DFT results

Compound & Space group & Case & Method & Result \\
\hline
monoclinic SnCSi2O8 & C2 & +1.5% biaxial strain in the (010) plane & DFT-PBE & conduction-band effective mass 0.69 m_e \\
tetragonal Fe8Co7Ni & P4/mmm & - & DFT-PBEsol & density of states N(E) averaged over approximately E_F ± 0.4 eV 0.800 states/eV per atom; electron spin polarization in an energy window around E_F -58.92 %; maximum site-projected spin moment 2.797 μ_B \\